According to r2SCAN, SnGeC2 [Cmmm] has a mean separation ⟨d⟩ between tin and its 4 closest neighbors of 2.170 Å.
At the HSE06 level, triclinic Sn2Ge2RuP4 [P1, No. 1] shows a mean separation ⟨d⟩ between tin and its 4 closest neighbors of 2.526 Å.
At the HSE06 level, Sn3GeRuP4 [P1] shows a mean separation ⟨d⟩ between tin and its 4 closest neighbors of 2.557 Å.
At the PBEsol level, monoclinic SnPb3Ge8 [Cm, No. 8] shows a mean separation ⟨d⟩ between tin and its 4 closest neighbors of 2.783 Å and a mean separation ⟨d⟩ between lead and its 4 closest neighbors of 2.836 Å.